Computed values

Calculations on Ti₃Mo₅ (space group P4/mmm) with r2SCAN+SOC yield a calculated band gap of 0.0 eV.